Calculated properties

crystal; symmetry; system; method; remark; result
WRu2Zn; P4/mmm; (110) surface, 4.3 Å film; DFT-r2SCAN; -; surface energy 2.43 J/m2
ordered Ca3Si0.5Ge0.5O; Fm-3m, No. 225; -; DFT (LDA); -; bulk modulus 72 GPa
Zr2N2O; I4/mmm; (101) surface, 7.5 Å film; DFT (LDA); doubtful: it includes the strain energy of another functional's geometry; surface energy 1.17 J/m2
W-Ni compound W6Ni7; R-3m, No. 166; (10-11) face, thickness t = 12.1 Å; DFT-HSE06; -; density of states within about 0.2 eV of the Fermi level 0.690 states/eV per atom
Cs2Cd2OSe2; C2/m, No. 12; -; SevenNet-0+D3(BJ) (machine-learned potential); -; volume 29.6 Å³/atom
La-Pd-Al compound LaPdAl11; P-1, No. 2; neutral V(Al) defect (next to 10 Al), supercell of 26 atoms; r2SCAN+rVV10; -; density of states within about 0.4 eV of the Fermi level 0.401 states/eV per atom
RbSbS2; P-1; Te substituting for S (site 1 of 4), 1 in 16; DFT-HSE06; -; "calculated widest gap near the Fermi level 2.465 eV; calculated gap between filled and empty levels 2.465 eV"
uranium ruthenium silicide (URu2Si2); I4/mmm, No. 139; (100) face, thickness t = 8.2 Å; DFT-r2SCAN; not the ground state; "density of states within about 0.2 eV of the Fermi level 0.702 states/eV per atom; spin polarisation near the Fermi level 23.24 %; largest spin moment on one atom 2.515 μB"
rubidium bismuth fluoride (Rb3BiF6); R3, No. 146; neutral V(Rb) defect (site 2 of 3), supercell of 30 atoms; DD-RSH-CAM; -; "calculated widest gap near the Fermi level 4.701 eV; calculated gap between filled and empty levels 4.496 eV; net spin moment of the cell 1 μB; largest spin moment on one atom 0.218 μB"
InSbSSe2; P3m1; sheet, 1 layer; r2SCAN+D3(BJ); -; "mean distance to the nearest neighbour 2.731 Å; height between the outermost atoms 6.375 Å; lattice constant a 3.948 Å"
manganese vanadium silicide (Mn3V9Si4); Pm-3m, No. 221; -; DFT-PBEsol; -; "density 6.317 g/cm³; mean distance to the nearest neighbour 2.492 Å; lattice constant a 5.783 Å; mean distance from Mn to its 8 nearest neighbours 2.496 Å; mean distance from V to its 8 nearest neighbours 2.507 Å"
sodium barium tantalum oxide (NaBa3TaO6); R-3c, No. 167; -; DFT-HSE06; -; "calculated widest gap near the Fermi level 4.954 eV; calculated gap between filled and empty levels 4.954 eV"
Cu-Zn-Al compound Cu6ZnAl; P-6m2, No. 187; -; DFT-PBEsol; -; density of states within about 0.4 eV of the Fermi level 0.294 states/eV per atom
Mg2Cd4Se3Te3; Cm, No. 8; Zn(Mg) defect (next to 3 Se and 1 Te), 1 of 6 replaced; r2SCAN+D3(BJ); doubtful: it includes the strain energy of another functional's geometry; substitution energy 1.46 eV
triclinic CaGe2O5; -; Ga(Ge) defect (site 1 of 3), 1 of 8 replaced; DFT-PBEsol; -; "net spin moment of the cell 1 μB; largest spin moment on one atom 0.219 μB"
PdAgZn2; P4/mmm; Fe substituting for Pd, 1 in 8; DFT-r2SCAN; -; "density of states within about 0.4 eV of the Fermi level 0.311 states/eV per atom; spin polarisation near the Fermi level -2.50 %; net spin moment of the cell 2.367 μB; largest spin moment on one atom 2.686 μB"